Calculated properties

At the HSE06-D3//r2SCAN+rVV10 level, GaMe3 adsorbed on Si(100)-(2×1), with one Br on each dimer atom (coverage 0.85 per nm², intact) (remark: not checked against measurements; at best metastable, as a reacted form is lower in r2SCAN+rVV10) shows an adsorption energy E_ads (negative = exothermic) of -0.47 eV.
According to ωB97M-V/C-PCM//B3LYP-D4, the wet-chemical oxidation of the Si-C bond in a SiOCH low-k dielectric (Si(OH)F2-CH3 cluster) by aqueous H2O2 (3 additional explicit water molecules, 1 M etchant, stepwise oxidation) (remark: this method missed its lab check; the change with temperature is unreliable; probably too high, as this functional overestimates saddles with a long O-O bond) has a decadic logarithm of the Eyring–Polanyi rate per bond in s⁻¹ at 80 °C with etchant at 1 mol dm⁻³ of -10.4.
According to r2SCAN, an O atom (bonded to 2 In and 1 Ga; to 2 In and 2 Ga without the defect; 2.90 Å from the defect) at an O vacancy holding one H (charge +1; as H on metal; the missing O was bonded to 1 In, 2 Ga and 1 Zn; nearest metals Ga at 1.9 Å, In at 2.4 Å, Zn at 2.5 Å, Ga at 2.6 Å and Ga at 3.5 Å) in amorphous In-Ga-Zn oxide (In:Ga:Zn = 3:2:1) (remark: not checked against measurements; a learned potential made the glass; without the cell's charged background, about 0.2 eV higher per unit of positive charge; with the core hole its sign may differ) has an O 1s binding energy shift in the initial-state approximation, relative to the O mean in the pristine film of -0.04 eV and an O 1s BE shift (initial state only, same atom, defective minus pristine) of 0.16 eV.
At the LAK ΔSCF on r2SCAN geometries level, an O atom (neighbours Ga at 1.84 Å (which has 4 O), Zn at 2.00 Å (4 O), Zn at 2.05 Å (4 O), In at 2.37 Å (4 O); 2.57 Å from the defect) at an O vacancy with one H 3.0 Å away (charge -1; as H on metal; the missing O was bonded to 1 In and 2 Zn; the metals nearest to the vacant site are In at 1.5 Å, Zn at 1.7 Å, Zn at 2.6 Å, Ga at 3.1 Å and Zn at 3.1 Å) in amorphous oxide with a metal composition of In:Ga:Zn = 1:1:4 (remark: not checked against measurements; a learned potential made the glass; metals trap two of the electrons, and in HSE06 such forms are almost never as stable as charge +1; without the cell's charged background, about 0.2 eV higher per unit of positive charge) shows an O 1s core-level shift (CLS) from the mean O binding energy in the pristine film of 0.18 eV.
According to HISS + transition-state theory with a kT/h prefactor, a threefold-coordinated Si atom with one dangling bond and three Si neighbours, near the interface between Al2O3 and Si(001) (0.5 Å into the Si from interface 2, the lower (001) face of Si against Al2O3, total charge -1, reaction: Si-H + H in a bond of the channel → bare Si + H2) (remark: one path at one site in one model; the bonds that change differ from those named; the same calculation in HSE06 missed its lab check) has a log10(kf/s⁻¹) with zero-point energy correction at 125 °C of -1.8, a log10(kf/s⁻¹) with zero-point energy correction at 400 °C of 4.5, a log10(k_reverse [s⁻¹]) at 125 °C, incl. ZPE of -0.2 and a log10(k_reverse [s⁻¹]) at 400 °C, incl. ZPE of 5.4.
According to ωB97M-V/C-PCM//B3LYP-D4 with no outer waters, the aqueous equilibrium [Te(HPO4)(OH)5]⁻ + H3PO4 ⇌ [TeO(H2PO4)2(OH)3]⁻ + H2O (ligand, in any protonation state: phosphate) (remark: not checked against measurements, and ωB97M-V/SMD's mean absolute error on binding constants is 9.3 log units) has a decadic logarithm of Keq at 25 °C of 2.8.
At the r2SCAN+rVV10 level, the reaction O-H* + Si2Cl6 → O-Si(SiCl3)Cl2* + HCl (first ligand exchange; SiCl3 = trichlorosilyl) on OH/H2O-terminated GaN(0001) in a 3:1 ratio over all outermost Ga atoms (lateral cell area of 1.05 nm²) (remark: not checked against measurements; a more strongly bound state lies off this path; other bonds change too; the polar slab has an unscreened field) shows an adsorption energy before reaction (negative if bound) of -0.65 eV.
At the PBEsol level, polar orthorhombic (Pca21) ZrO2 with N on 1.56% of the anion sites and H on 1.56% of the anion sites (stress-free, Zr32O62NH cell, uniform polarization reversal through the tetragonal structure) (remark: the same calculation in r2SCAN+rVV10 missed its lab check; real films switch at far lower fields) shows an intrinsic coercive field from the maximum slope of the switching path, forward of 10.2 MV/cm and an ideal coercive field from the steepest point of the switching energy profile, backward of 9.7 MV/cm.
At the HSE06 level, Os on the Zr site in baddeleyite (zirconium dioxide) (charge -3, spin 1/2, about C1 symmetry, nucleus: Zr with 7 O at 2.06 to 2.22 Å, 3.55 Å from the atom with the most spin) (remark: hardly checked against measurements for such a metal; this charge is never the stable one; the isotropic part lacks core polarization) shows an anisotropic component (A∥ − A_iso)/2 of the ⁹¹Zr hyperfine tensor of -0.82 MHz.
At the r2SCAN + one-dimensional multiphonon theory with HSE06 coupling level, Cl on the C site adjacent to C on the Si site in 4H-silicon carbide (on a hexagonal C lattice site and a quasi-cubic Si lattice site, total spin moment 1 μB in the 0 charge state and 0 μB in the -1 charge state) (remark: the same atoms are lower as another defect; depends on the cell's size; such values missed their lab check badly, and real capture can be far faster) shows a direct multiphonon-emission cross section for conduction-band electron capture at 300 K, q = 0 of 2.9e-15 cm².
At the r2SCAN level, Be interstitial in a-Hf41Si11N48 (inserted into the largest voids, then relaxed, average over sites) (remark: a learned potential made the glass) shows a local moment on the Be atom at its resting site of 0 μ_B and a minimum interatomic distance to Be at its resting site of 1.62 Å.
At the harmonic transition-state theory on RPBE//rev-vdW-DF2 level, the reaction SiH3CH3* → CH3* + SiH3* on Si-terminated CoSi2(111) precovered with 4.0 (Cp) per nm² (1.49 nm² cell) (remark: the layer has a lower arrangement that the search missed; the barrier may be too high, as the path starts above the reactants' lowest state; a structure isn't fully relaxed; the barrier may be too low, as DFT didn't follow the whole path; the reactant is unbound in this method, so this means little) shows a base-10 logarithm of the forward reaction rate constant in s⁻¹ at 200 °C of -18.4, a base-10 logarithm of the forward reaction rate constant in s⁻¹ at 300 °C of -12.8 and a base-10 logarithm of the forward reaction rate constant in s⁻¹ at 400 °C of -8.9.
According to LAK + Landauer transport, the (42-61) TB in TaN (WC structure) (remark: the same calculation in r2SCAN missed its lab check on pure metals' clean boundaries; sensitive to the cell, as the crystal has few channels) has a RA product of 165 fΩ m², an electron reflection coefficient R (mean) of 82.5 % and a Landauer conductance per unit cross-sectional area of 0.005007 ×10¹⁵ S/m².
At the HISS level, C on the B site in cubic boron nitride (spin magnetic moments of 1 and 0 μB in charge states 0 and -1, respectively) (remark: one charge is never the lowest (negative U); such values missed their lab check) shows a structural relaxation energy of the q = 0 state from the atomic positions of the q = -1 state of 3.52 eV, a mean number of phonons emitted (Huang–Rhys factor) on relaxing in charge state 0 from the charge -1 geometry of 32, an effective mode energy in charge state 0, one-dimensional 0/-1 configuration coordinate of 108 meV, a structural relaxation energy of the q = -1 state from the atomic positions of the q = 0 state of 1.38 eV, a mean number of phonons emitted (Huang–Rhys factor) on relaxing in charge state -1 from the charge 0 geometry of 12 and an effective mode energy in charge state -1, one-dimensional 0/-1 configuration coordinate of 108 meV.
According to RPBE//r2SCAN+rVV10, the reaction O-H* + ZnEt2 → O-ZnEt* + C2H6 (first ligand exchange) on Si0.5Ge0.5(100):OH,H with OH bonded to each dimer Si and H to each dimer Ge, on alternate sides of the row (lateral cell area of 1.22 nm²) (remark: not checked against measurements; one random arrangement of the alloy) has an adsorption energy before reaction (negative if bound) of 0.33 eV, a reaction energy after desorption of the gaseous product, relative to the separated reactants of -0.98 eV, a pre-desorption reaction energy, from separated reactants to adsorbed products of -0.82 eV and an energy cost of desorbing the gaseous product from the surface of -0.16 eV.
At the HSE06 level, Mg:HfO2, tetragonal P42/nmc, 3.12% cation-site substitution with 1.56% compensating and 3.12% additional uncompensated O-site vacancies (no applied stress, one SQS realization with cell contents Hf31MgO61) (remark: the same calculation in r2SCAN+rVV10 missed its lab check; the tetragonal cell is distorted, and is tetragonal only on average; the cell is held, and may deform if free; linear only in small fields; functionals disagree widely) shows a one third of the trace of the static dielectric tensor at fixed strain of 27.1, a lowest eigenvalue of the clamped static dielectric tensor of 18.2, a second-largest principal static permittivity at constant strain of 29.9 and a largest principal static εr at constant strain of 33.2.
At the rev-vdW-DF2 level, an ordered monolayer of the sulfonic acid C8H18O3S (R-SO3H → RSO3* + H*, R = octyl, H* on a surface anion) on bare MgO(100) (3.79 molecules per nm², 1 per cell) (remark: this kind of calculation missed its lab check) shows a SAM thickness (uncoated surface's top atom to molecules' top atom, H atoms excluded) of 9.6 Å.
According to r2SCAN, a free-standing 0.64 nm diameter [2-1-10] nanowire of Re (space group P63/mmc) (6 atoms per repeat) has a fraction of bulk bonds broken in the ideal cut (bond cutoff 3.29 Å) of 39 % and a ratio of undercoordinated to total atoms Nuc/N_tot for the ideal bulk truncation of 100 %.
At the harmonic transition-state theory on rev-vdW-DF2 level, HCHO* → HCO* + H* on Mo(110) already carrying 2.7 × 10¹⁴ CH2CHCH2/cm² (lateral cell area: 1.12 nm²) (remark: this method missed its lab check on clean surfaces' barriers; any barrier to entering the layer is left out) shows a log10 of the reactive sticking coefficient at 300 °C, neglecting site blocking by the layer of 0.0.
At the PBEsol ΔSCF on r2SCAN+rVV10 geometries level, a C atom (in CH3Al; bonded to 3 H and Al) of reacted AlMeCl2 (split into CH3Al (on Co) and 2 × Cl (on Co)) on bare Co(0001) (coverage 1.19 per nm²) (remark: not checked against measurements; other products may be lower; the hole is probably overscreened in this small cell) shows a core-level C 1s binding-energy shift (relative to C bonded to 3 H and Al in gaseous AlMeCl2, after adding the adsorbate-free surface's work function) of -1.77 eV.
According to r2SCAN, a Si vacancy near the Al2O3/4H-SiC(0001) interface (5.9 Å into the 4H-SiC from interface 1, the Si face, (0001), of 4H-SiC against Al2O3, at a site bonded to 4 C, Fermi level at the VBM of 4H-SiC, against Si) (remark: one site in one model; not checked against measurements) has a ΔHf (q = -1) of 8.59 eV, a ΔHf (q = -2) of 10.60 eV, a ΔHf (q = -3) of 12.93 eV and a ΔHf (q = -4) of 15.73 eV.
At the harmonic transition-state theory on optB88-vdW//rev-vdW-DF2 level, SiClF* ⟶ SiCl* + F* on the Si-terminated ZrSi2(021) surface (c < a < b) (remark: the same calculation in rev-vdW-DF2 missed its lab check on barriers) shows a base-10 logarithm of the forward reaction rate constant in s⁻¹ at 200 °C of 6.2, a base-10 logarithm of the forward reaction rate constant in s⁻¹ at 300 °C of 7.4, a base-10 logarithm of the forward reaction rate constant in s⁻¹ at 400 °C of 8.2 and a log10 of the reverse rate constant in s⁻¹ at 300 °C, per site at unit coverages of 5.1.
At the transition-state theory with Eckart tunneling on ωB97M-V//ωB97X-D3(BJ) level, the gas-phase ligand exchange RuCl4 + SiH2I2 → RuCl3I + SiH2ClI (remark: not checked against measurements; a ground state's spin is unsure; part of the path wasn't followed, so the barrier may be higher) shows a log10 of the ratio of reaction rate to collision rate at 100 °C in the high-pressure limit of -15.4, a log10 of the ratio of reaction rate to collision rate at 200 °C in the high-pressure limit of -13.3, a log10 of the ratio of reaction rate to collision rate at 300 °C in the high-pressure limit of -11.9 and a log10 of the ratio of reaction rate to collision rate at 400 °C in the high-pressure limit of -10.9.
According to r2SCAN, an O atom (bonded to 3 In and 1 Ga; to 2 In and 1 Ga without the defect; 3.64 Å from the defect) at an O vacancy with one H 3.6 Å away (charge -1; as H on metal; the missing O was bonded to 1 In, 2 Ga and 1 Zn; the metals nearest to the vacant site are Ga at 1.3 Å, In at 1.7 Å, Zn at 2.7 Å, Ga at 3.1 Å and Zn at 3.3 Å) in amorphous oxide with a metal composition of In:Ga:Zn = 2:1:3 (remark: such values missed their lab check; a learned potential made the glass; metals trap two of the electrons, and in HSE06 such forms are almost never as stable as charge +1) has a ¹⁷O QCC (C_Q) of -2.52 MHz and an electric field gradient asymmetry parameter of 0.79.